GeSi3 in P-4m2, tetragonal, (101) surface plane, GeSi-terminated, with 2 Si beneath, from the bulk band edges by DFT-r2SCAN → ionization potential 5.21 eV
LaNb3O9 in P21/m, monoclinic, (001) surface plane, terminated by 2 O, with La beneath, from the bulk band edges by DFT-r2SCAN → ionization potential 6.58 eV
CaBiCuSe3 in P21/m, monoclinic, (10-1) surface plane, Ca-terminated, with Se beneath, from the bulk band edges by DFT-HSE06 → ionization potential 4.04 eV
Ag3NbSe2S2 in Cmm2, orthorhombic, (010) surface plane, terminated by half a plane of Ag, with S beneath, from the bulk band edges by DFT-HSE06 → ionization potential 5.20 eV
EuCl2 in Pnma, orthorhombic, (001) surface plane, Cl-terminated, with Eu, Cl and Cl beneath, from the bulk band edges by DFT-HSE06 → ionization potential 4.66 eV
Ca4Ta2O9 in P21/c, monoclinic, (10-2) surface plane, CaO-terminated, with Ca2O beneath, from the bulk band edges by DFT-HSE06 → ionization potential 5.97 eV
CuAlTeSe in I212121, orthorhombic, (110) surface plane, CuAlSe2-terminated, with CuAlTe2 beneath, from the bulk band edges by DFT-r2SCAN → ionization potential 5.18 eV
Zn3Sb4O6F6 in I-43m, cubic, (110) surface plane, terminated by F (out of O2F2), with Zn2F2 beneath, from the bulk band edges by DFT-r2SCAN → ionization potential 7.62 eV
Na5H29I2O24 in P-1, (101) surface, ending in 3 H over H, from the bulk band edges by r2SCAN+rVV10 → ionization potential 6.26 eV
Sr5In2P6 in Pbam, (010) surface, ending in half a plane of Sr over Sr and P, from the bulk band edges by DFT-HSE06 → ionization potential 2.73 eV
Ba2Hf3O8 in C2/m, monoclinic, (110) surface plane, O-terminated, with O and Ba beneath, from the bulk band edges by DFT-r2SCAN → ionization potential 5.49 eV
CdZnSeS in P3m1, (10-12) surface, ending in half a plane of S over Zn, from the bulk band edges by DFT-HSE06 → ionization potential 7.00 eV
SrSn2Se3 in Immm, orthorhombic, (101) surface plane, terminated by half a plane of SrSe, with SnSe beneath, from the bulk band edges by DFT-HSE06 → ionization potential 3.76 eV
BaLa2Cr2TiO9 in Cmmm, orthorhombic, (110) surface plane, terminated by half a plane of BaO, with CrO2 beneath, from the bulk band edges by DFT-HSE06 → ionization potential 4.27 eV
Al2(HPO3)3 in P63/m, hexagonal, (10-11) surface plane, H-terminated, with O and AlPO beneath, from the bulk band edges by DFT-r2SCAN → ionization potential 7.94 eV
Ba2MgBiSb in Cmc21, (010) surface, ending in Ba over Bi, from the bulk band edges by r2SCAN+rVV10 → ionization potential 3.17 eV
ZnBeSe2 in P-4m2, (001) surface, ending in half a plane of Be over Se, from the bulk band edges by DFT-HSE06 → ionization potential 6.02 eV
LaY(AsO4)2 in I-4, (112) surface, ending in O over 2 O, from the bulk band edges by DFT-HSE06 → ionization potential 8.52 eV
CuAlTeO6 in P42nm, tetragonal, (100) surface plane, terminated by 3 O, with CuAlTe, pattern: 1 of 2 that end so beneath, from the bulk band edges by DFT-r2SCAN → ionization potential 8.14 eV
Nb2Ir2InSb in I-42d, tetragonal, (101) surface plane, Ir-terminated, with NbSb beneath, from the bulk band edges by DFT-r2SCAN → ionization potential 4.39 eV
Aurivillius-phase SrBi2Ta2O9 in Cmc21, (110) surface, ending in BiO over O, from the bulk band edges by DFT-HSE06 → ionization potential 7.40 eV
Rb5GeP3 in Pnma, (001) surface, ending in Rb over P, from the bulk band edges by r2SCAN+rVV10 → ionization potential 2.14 eV
AgZn2AlS4 in I-42m, tetragonal, (101) surface plane, terminated by half a plane of Ag, with S beneath, from the bulk band edges by DFT-HSE06 → ionization potential 6.66 eV
AsTeS2 in P1, triclinic, (010) surface plane, S-terminated, with Te beneath, from the bulk band edges by r2SCAN+rVV10 → ionization potential 5.02 eV